Computed values

formula & symmetry & case & functional & remark & result \\
\hline
KNp$_2$Te$_6$ & Immm & +1% (001) biaxial strain & GGA-PBEsol & - & lattice parameter a 4.246 Å; unit cell dimension b 6.064 Å; unit-cell parameter c 22.80 Å; crystallographic density D$_x$ 7.236 g/cc; ⟨d$_{NN}$⟩ 3.077 Å; shortest Np–X distance (X in the first shell) 3.058 Å \\
SnPt$_2$S$_2$Se$_4$ & P3m1 & +2.4% axial strain in the [1$\bar{1}$00] direction & TASK & doubtful: the average over energy may be far from the value at the Fermi level itself, and can even change the other way & density of states within about 0.2 eV of the Fermi energy 0.075 states/eV per atom \\
ZrCoNiCu & Pmmm & - & HSE06 & without LO-TO splitting & highest-frequency Γ mode without LO–TO splitting 246 cm-1 \\
MgZrRhIn & F-43m & - & LDA & - & calculated bandgap energy 0.42 eV \\